DFT results

Within DFT (LDA), the (100) surface plane of Sc5GeTe4 [#87] (film thickness 9.1 Å) is found to have an electron work function of 3.60 eV.

Within MACE-MPA-0 (machine-learned potential), the (0001) surface plane of Pd3Ag [#194] (film thickness 6.9 Å) is found to have a surface energy per unit area of 1.14 J/m2.

Within DFT-PBEsol, Cu-site Li in Y2CuTe [#11] (substituted fraction x = 1/8) is found to have a DOS near EF (about ±0.4 eV) of 0.736 states/eV per atom.

The (001) surface plane of MgY2F8 [#12] (film thickness 4.3 Å) was studied in DFT-HSE06, where its surface energy per unit area equals 0.34 J/m2.